{"formula": "Hf2TiZrS8", "sg": "P2/m, #10", "xc": "LAK", "hole conductivity effective mass (directional harmonic mean) [m0]": 0.595}
{"formula": "Ir2GeSi", "sg": "P21", "case": "(100) surface, 4.8 Å film", "xc": "DFT (PBE)", "electron work function [eV]": 4.68}
{"formula": "B11 TiAg", "case": "(110) surface plane, t_film = 6.1 Å", "xc": "WC", "density of electronic states g(E) within roughly 0.2 eV on either side of the Fermi level [states/eV per atom]": 1.250}
{"formula": "ZnHg8S3Te6", "sg": "P31m", "xc": "rSCAN", "remark": "doubtful: it includes the strain energy of another functional's geometry", "formation energy per atom [eV per atom]": -0.21}
{"formula": "Al4AsP3", "sg": "Pm", "xc": "DFT (PBE)", "hole conductivity effective mass (directional harmonic mean) [m0]": 0.230, "Voigt–Reuss–Hill shear modulus [GPa]": 40.90, "modulus of elasticity (Hill average) [GPa]": 102.8, "maximum zone-centre vibrational frequency of the computational cell [cm⁻¹]": 438.3, "energy relative to the composition-weighted average of AlP and AlAs in their R-3m forms [meV atom⁻¹]": 10.31, "Poisson's ratio (Hill)": 0.256}
{"formula": "KCrS2", "sg": "R-3m, #166", "case": "neutral chromium monovacancy, 28-atom cell, μ_i = μ_i(pure element)", "xc": "optB88-vdW", "remark": "doubtful: it includes the strain energy of another functional's geometry", "E_f [eV]": 4.00}
{"formula": "Cu2InAlO4", "sg": "P-3m1, #164", "xc": "BLYP", "theoretical E_gap [eV]": 0.54}
{"formula": "zircon (ZrSiO4)", "case": "(110) surface plane, t_film = 7.0 Å", "xc": "HSE06@PBE", "ionization energy [eV]": 9.05}
{"formula": "FeAl", "sg": "Pm-3m, #221", "case": "(110) surface plane, t_film = 8.1 Å", "xc": "DFT (PBE)", "electron work function [eV]": 4.57}
{"formula": "Ta3Nb2C5", "sg": "I4/mmm, #139", "xc": "MACE-MPA-0 (machine-learned potential)", "Voigt–Reuss–Hill shear modulus [GPa]": 202.3, "modulus of elasticity (Hill average) [GPa]": 512.5, "elastic modulus C11 [GPa]": 625.1, "elastic modulus C12 [GPa]": 286.2, "elastic modulus C13 [GPa]": 188.3, "elastic modulus C33 [GPa]": 716.6}
{"formula": "Si-II", "xc": "r2SCAN meta-GGA", "density of electronic states g(E) within roughly 0.4 eV on either side of the Fermi level [states/eV per atom]": 0.374}
{"formula": "CsRbH2", "sg": "R-3m, #166", "xc": "DFT (PBEsol)", "remark": "without LO-TO splitting", "highest Γ-point phonon frequency [cm⁻¹]": 720}
{"formula": "WVS4", "sg": "C2/m, #12", "case": "free-standing 2D crystal, 2L", "xc": "PBE+D3(BJ)", "cleaving energy [J m⁻²]": 0.62}
{"formula": "GeSi3O8", "sg": "P-4, #81", "case": "neutral silicon monovacancy (site 1 of 2), 24-atom cell, μ_i = μ_i(pure element)", "xc": "DFT (PBEsol)", "E_f [eV]": 15.61}
{"formula": "MnFe2Co", "sg": "Imm2", "xc": "PET-OMat-S (machine-learned potential)", "formation energy per atom [eV per atom]": 0.04}
{"formula": "Li4Ag2BiSb", "sg": "P-4m2", "xc": "MACE-MPA-0 (machine-learned potential)", "average volume per atom [Å^3/atom]": 19.0}
{"formula": "FeOCl-type HfNCl", "case": "free-standing 2D crystal, 2L", "xc": "DFT-LDA", "electron affinity (EA) [eV]": 4.26}
{"formula": "AgCuNiSn", "sg": "Pm, #6", "xc": "DFT (PBE)", "remark": "doubtful: it includes the strain energy of another functional's geometry", "formation energy per atom [eV per atom]": 0.14}
{"formula": "Nb3Co8", "sg": "C2/m, #12", "xc": "SevenNet-0 (machine-learned potential)", "Voigt–Reuss–Hill shear modulus [GPa]": 47.26, "modulus of elasticity (Hill average) [GPa]": 131.4}
{"formula": "InGaAlP3", "sg": "Imm2, #44", "case": "(010) surface plane, t_film = 6.0 Å", "xc": "HSE06@PBE", "theoretical E_gap [eV]": 1.12}
{"formula": "Ru2Fe2PdNi3", "sg": "P4mm", "case": "Ag substituting for Ni (site 2 of 3), 8.33% Ag", "xc": "DFT (PBE)", "cell length a [angstrom]": 2.607, "unit cell dimension c [angstrom]": 15.02, "average of the 12 shortest interatomic distances from the doping site [angstrom]": 2.659, "relative change in mean atomic volume [%]": 1.875}
{"formula": "YIn3N4", "sg": "Pm-3m, #221", "case": "substitutional oxygen on the nitrogen site (next to 4 In and 2 Y), sublattice concentration 1/16", "xc": "r2SCAN meta-GGA", "cell length a [angstrom]": 4.749, "average of the 6 shortest interatomic distances from the doping site [angstrom]": 2.423, "relative change in mean atomic volume [%]": 1.037}
{"formula": "Zr6AlSn", "sg": "Pm-3, #200", "xc": "r2SCAN meta-GGA", "cell length a [angstrom]": 5.590}
{"formula": "fergusonite LaNbO4", "sg": "C2/c, #15", "case": "(010) surface plane, t_film = 11.4 Å", "xc": "DFT (PBE)", "ionization energy [eV]": 6.65}
{"formula": "Cu4InGa3O8", "sg": "P2/m, #10", "case": "neutral copper monovacancy (site 1 of 2), 32-atom simulation cell", "xc": "r2SCAN+D3(BJ)-ATM", "total spin magnetic moment of the cell [Bohr magnetons]": 1, "largest single-site spin moment (m_max) [Bohr magnetons]": 0.154}
{"formula": "NiCu", "case": "(11-20) slab, ~7 Å thick ({110} of the parent cubic lattice), outermost Cu replaced by Ag", "xc": "DFT (PBEsol)", "density of electronic states g(E) within roughly 0.2 eV on either side of the Fermi level [states/eV per atom]": 1.071, "spin polarisation near the Fermi level [%]": -56.97, "largest single-site spin moment (m_max) [Bohr magnetons]": 0.493}
{"formula": "Ag2AlGaAs2I2", "sg": "C2", "case": "(100) surface, 12.3 Å film", "xc": "DFT (PBEsol)", "electron affinity (EA) [eV]": 4.12}
{"formula": "Ru3IrO8", "sg": "Pmmm", "xc": "DFT (PBE)", "density of electronic states g(E) within roughly 0.4 eV on either side of the Fermi level [states/eV per atom]": 0.606}
{"formula": "B6N3AsP2", "sg": "P31m, #157", "xc": "revPBE", "formation energy per atom [eV per atom]": -0.01}
{"formula": "CrMn3Te4", "sg": "P-3m1, #164", "case": "(10-10) surface plane, t_film = 7.1 Å", "xc": "DFT (PBEsol)", "remark": "not the ground state", "mean nearest-neighbour (NN) spacing [angstrom]": 2.716, "slab thickness between the outermost nuclei [angstrom]": 6.089, "shortest nearest-neighbor distance [angstrom]": 2.648}
{"formula": "In2AlSbAs2", "sg": "P3m1, #156", "case": "(11-20) surface plane, t_film = 4.4 Å", "xc": "HSE06 hybrid DFT", "electron affinity (EA) [eV]": 3.43}
{"formula": "cotunnite-type SrH2", "sg": "Pnma", "case": "(001) surface, 7.2 Å film", "xc": "optB88-vdW", "ionization energy [eV]": 4.74}